Calculated properties

A15 Nb₃Pt [Pm3̄n]
functional: HSE12s
density of states within about 0.2 eV of the Fermi level: 1.020 states/eV per atom

ScTaPd6 [Amm2]
functional: PET-OMat-S (machine-learned potential)
bulk modulus: 162 GPa

SnWO₅ [C2], uniaxial strain ε = +1% along [010]
functional: optPBE-vdW
mean electron mass: 1.30 m_e

Pt₃AgCu₄ [Pmm2], uniaxially strained by -3% along [010], zero transverse strain
functional: DFT (PBEsol)
density of states within about 0.2 eV of the Fermi level: 0.481 states/eV per atom
energy relative to the unstrained cell: 9.004 meV/atom
uniaxial stress, positive in tension: -7.375 GPa